Computed values

Within ωB97M-V//r2SCAN+rVV10, the ligand transfer F* + TiCl4 → Cl* + TiFCl3, which hands Cl to a top In atom (originally bonded to 6 F; already with 2 Cl in place of as many F) on (01-12) facet of InF<sub>3</sub> (1.17 nm² surface cell) (remark: r2SCAN+rVV10 missed its lab check on barriers; a higher saddle may lie on the way; a lower path may exist; no saddle was found; the ligand ends on another atom) is found to have an effective activation energy E<sub>a</sub>,eff (largest uphill climb from any state to a later one, desorption included) of 1.64 eV. Within ωB97M-V//r2SCAN+rVV10, the ligand transfer F* + SOCl2 → Cl* + SOFCl, which hands Cl to a top Zr atom (originally bonded to 5 F and 3 O) on ZrO<sub>2</sub>(-111) (monoclinic, fluorinated surface, 18.0 F/nm²) (1.33 nm² surface cell) (remark: r2SCAN+rVV10 missed its lab check on barriers; a lower path may exist; other bonds change too; the barrier may be largely the molecule's release from another site; the ligand ends on another atom; the products lie above the transition state; the saddle covers only part of the step; the saddle may be that of another motion; the starting site has a lower form; the surface is metastable, as it has a lower form) is found to have an effective activation energy E<sub>a</sub>,eff (largest uphill climb from any state to a later one, desorption included) of 1.08 eV. Within rev-vdW-DF2//r2SCAN+rVV10, the ligand transfer F* + Hhfac → hfac* + HF, which hands hfac to a top Zr atom (originally bonded to 6 F) on (100) surface of β-ZrF<sub>4</sub> (1.54 nm² surface cell) (remark: r2SCAN+rVV10 missed its lab check on barriers; a more strongly bound state lies off this path) is found to have an effective activation energy E<sub>a</sub>,eff (largest uphill climb from any state to a later one, desorption included) of 0.66 eV. Within ωB97M-V//r2SCAN+rVV10, the ligand transfer F* + CH3COCl → Cl* + CH3COF, which hands Cl to a top Ga atom (originally bonded to 3 F and 2 O) on fluorinated β-Ga<sub>2</sub>O<sub>3</sub> (010) surface with an F coverage of 11.6 nm⁻² (1.37 nm² surface cell) (remark: r2SCAN+rVV10 missed its lab check on barriers; a lower path may exist; a more strongly bound state lies off this path; the barrier may be largely the molecule's release from another site; the ligand ends on another atom; the saddle covers only part of the step; the surface is metastable, as it has a lower form) is found to have an effective activation energy E<sub>a</sub>,eff (largest uphill climb from any state to a later one, desorption included) of 0.60 eV. Within rev-vdW-DF2//r2SCAN+rVV10, the reaction O-H* + Ti(OiPr)4 → O-Ti(OiPr)3* + iPrOH (first ligand exchange) on wurtzite-phase ZnO(0001) ALD starting surface with 5.6 bridging hydroxyls (OH) per nm² (1.08 nm² surface cell) (remark: r2SCAN+rVV10 missed its lab check on barriers; the polar slab has an unscreened field) is found to have a maximum uphill energy along the full pathway through desorption, from any state to any later one of 0.73 eV. Within HSE06-D3(BJ)//r2SCAN+rVV10, the ligand transfer F* + In(CH3)3 → CH3* + InF(CH3)2, which hands CH3 to a top Li atom (originally bonded to 5 F) on (100) facet of LiF (1.18 nm² surface cell) (remark: r2SCAN+rVV10 missed its lab check on barriers; a higher saddle may lie on the way; no saddle was found; the ligand ends on another atom) is found to have an effective activation energy E<sub>a</sub>,eff (largest uphill climb from any state to a later one, desorption included) of 3.23 eV. Within rev-vdW-DF2//r2SCAN+rVV10, the reaction O-H* + GaMe3 → O-GaMe2* + CH4 (first ligand exchange) on α-Al<sub>2</sub>O<sub>3</sub>(0001) hydroxylated to 5.1 terminal OH/nm² and 5.1 bridging OH/nm² (1.37 nm² supercell) (remark: r2SCAN+rVV10 missed its lab check on barriers; includes a rearrangement after desorption) is found to have a maximum rise in energy from any state to a later one on the full reaction and desorption profile of 0.66 eV. The ligand transfer F* + Hacac → acac* + HF, which hands acac to a top Al atom (originally bonded to 5 F) on (11-20) face of alpha-AlF<sub>3</sub> (1.39 nm² surface cell) was studied in r2SCAN+rVV10 (remark: this method missed its lab check on barriers; a lower path may exist; the product has a lower form; the saddle may be that of another motion), where its effective activation energy E<sub>a</sub>,eff (largest uphill climb from any state to a later one, desorption included) equals 1.64 eV. The ligand transfer F* + Sn(CH3)4 → CH3* + SnF(CH3)3, which hands CH3 to a top Hf atom (originally bonded to 6 F) on HfF4(100) (1.52 nm² cell) was studied in r2SCAN+rVV10 (remark: this method missed its lab check on barriers; a more strongly bound state lies off this path), where its effective activation energy E<sub>a</sub>,eff (largest uphill climb from any state to a later one, desorption included) equals 1.82 eV. Within RPBE//r2SCAN+rVV10, the reaction N-H* + N-AlCl2* → (N)2AlCl* + HCl (later ligand exchange; following N-H* + AlCl3 → N-AlCl2* + HCl; the grafted Al is bonded to one N and two NH2 of the surface) on AlN(10-10) surface terminated by one NH<sub>2</sub> per top-layer Al and one H per top-layer N (0.93 nm² surface cell) (remark: r2SCAN+rVV10 missed its lab check on barriers; may be largely strain; other bonds change too; the path ends above the lowest product, and the step's own rise may be far lower; the saddle may be that of another motion) is found to have a maximum uphill energy along the full pathway through desorption, from any state to any later one of 2.25 eV. B penetration into Cu(110) (1.8 B/nm², most stable surface site → most stable subsurface site within the top 2.15 Å) was studied in RPBE on rescaled rev-vdW-DF2 geometries (remark: not checked against measurements; the saddle leads to a state with a displaced host atom), where its ZPE-uncorrected overall barrier equals 0.24 eV. The reaction O-InMe2* + OH → O-InMe(OH)* + Me (ligand's substitution by a radical; following O-H* + InMe3 → O-InMe2* + CH4; the grafted In is bonded to one O and one OH of the surface) on α-cristobalite SiO2(101) with 4.9 single silanols per nm² (1.63 nm² cell) was studied in HSE06-D3(BJ)//r2SCAN+rVV10 with a ωB97M-V cluster correction (remark: not checked against measurements; no saddle was found; the barrier from the intact adsorbed state is unknown), where its maximum rise in energy from any state to a later one on the full reaction and desorption profile equals 0.27 eV. N out-diffusion at the Si/Ti-terminated C54-TiSi<sub>2</sub>(131) surface (axes a < b < c, the most weakly bound atom of an adsorbed layer of 5.4 N atoms/nm² (4 per cell), with the others left on the surface, from its most stable site 2.15 to 4.3 Å deep to that up to 2.15 Å deep) was studied in r2SCAN+rVV10 on rescaled rev-vdW-DF2 geometries (remark: not checked against measurements), where its ZPE-uncorrected overall barrier equals 1.39 eV. C diffusion toward the bulk at the Sc-terminated ScSi(010) surface (axis convention c < a < b, 1.7 atoms/nm² of C, most stable adsorption site to most stable site at depth ≤ 2.15 Å) was studied in rev-vdW-DF2 (remark: not checked against measurements; run without spin, though it may be magnetic), where its ZPE-uncorrected overall barrier equals 0.75 eV, its ZPE correction to the activation energy equals -0.02 eV and its pre-exp. factor (300 °C) equals 6.4e+12 s⁻¹. Within rev-vdW-DF2, outward migration of oxygen at the Al/Rh-terminated (110) surface of RhAl (1.3 O atoms/nm², from the lowest-energy site at a depth of 2.15–4.3 Å to the lowest-energy site within 2.15 Å below the surface) (remark: not checked against measurements) is found to have a ZPE-uncorrected overall barrier of 0.27 eV, a ZPE correction to the activation energy of -0.03 eV and a pre-exp. factor (300 °C) of 1e+13 s⁻¹. P penetration into Rh(111) (phosphorus at 1.8 atoms/nm², surface-to-subsurface, from the lowest-energy surface site to the lowest-energy site 2.15–4.3 Å deep) was studied in r2SCAN+rVV10 on rescaled rev-vdW-DF2 geometries (remark: not checked against measurements; the slab may have a lower magnetic state; the saddle leads to a state with a displaced host atom), where its ZPE-uncorrected overall barrier equals 3.85 eV. Within r2SCAN+rVV10, the reaction O-H* + Ti(NMe2)4 → O-Ti(NMe2)3* + HNMe2 (first ligand exchange) on 4H-SiC(0001), with one OH on each top Si atom (0.98 nm² cell) (remark: this method missed its lab check on barriers; includes a rearrangement after desorption; on the hexagonally stacked one of this polytype's two terraces) is found to have a maximum uphill energy along the full pathway through desorption, from any state to any later one of 0.19 eV. Within RPBE//r2SCAN+rVV10, the etch step *RuO2 + *F → RuO2F(g) (the Ru is an adatom, and takes F from the terrace) on Ru(10-10) with a terrace F coverage of 1.1 nm⁻² (0.92 nm² surface cell) (remark: not checked against measurements; its electronic state is in doubt; r2SCAN+rVV10's magnetism here may be an artefact; the open-shell product is less sure) is found to have an effective activation energy E<sub>a</sub>,eff (largest uphill climb from any state to a later one, desorption included) of 4.83 eV. Within BEEF-vdW on rescaled rev-vdW-DF2 geometries, F penetration into Mo(100) (1.3 F nm⁻², initial state: lowest-energy site ≤ 2.15 Å deep, final state: lowest-energy site 2.15–4.3 Å deep) (remark: not checked against measurements) is found to have a ZPE-uncorrected overall barrier of 0.73 eV. outward diffusion of H at the ferromagnetic Co(0001) surface (initial state: most stable site 2.15–4.3 Å deep, final state: most stable subsurface site down to 2.15 Å, moving atom: the most weakly adsorbed of 5 H per cell (10.5 nm⁻²), others remain adsorbed) was studied in RPBE on rescaled rev-vdW-DF2 geometries (remark: not checked against measurements), where its ZPE-uncorrected overall barrier equals 0.60 eV. The reaction O-H* + SnMe(NMe2)3 → O-SnMe(NMe2)2* + HNMe2 (first ligand exchange) on hydroxylated rutile SnO2(110), with 4.7 terminal OH and 4.7 bridging OH per nm² (1.29 nm² cell) was studied in RPBE//r2SCAN+rVV10 (remark: r2SCAN+rVV10 missed its lab check on barriers; no saddle was found; sensitive to the slab's thickness; the barrier from the intact adsorbed state is unknown), where its maximum uphill energy along the full pathway through desorption, from any state to any later one equals 0.00 eV. The ligand transfer Cl* + H(Me2amd) → Me2amd* + HCl (Me2amd = N,N'-dimethylacetamidinate), which hands Me2amd to a top Ga atom (originally bonded to 3 N and 2 Cl) on GaN(0001) with 0.75 ML Cl (relative to top-layer Ga) (1.05 nm² surface cell) was studied in r2SCAN+rVV10 (remark: this method missed its lab check on barriers; a higher saddle may lie on the way; a lower path may exist; includes a rearrangement after desorption; the polar slab has an unscreened field; the saddle may be that of another motion), where its effective activation energy E<sub>a</sub>,eff (largest uphill climb from any state to a later one, desorption included) equals 1.53 eV. The etch step *NbCl3 + *Cl → NbCl4(g) (the Nb is an adatom, and takes Cl from the terrace) on Nb(110) with a terrace Cl coverage of 3.3 nm⁻² (1.23 nm² surface cell) was studied in r2SCAN+rVV10 (remark: not checked against measurements; a higher saddle may lie on the way; the open-shell product is less sure; the saddle may be that of another motion), where its effective activation energy E<sub>a</sub>,eff (largest uphill climb from any state to a later one, desorption included) equals 6.02 eV. inward diffusion of F at the Pd(111) surface (the most weakly bound atom of an adsorbed layer of 5.0 F atoms/nm² (3 per cell), with the others left on the surface, from its most stable site on the surface to that 2.15 to 4.3 Å deep) was studied in BEEF-vdW on rescaled rev-vdW-DF2 geometries (remark: not checked against measurements; the saddle leads to a state with a displaced host atom), where its ZPE-uncorrected overall barrier equals 2.76 eV.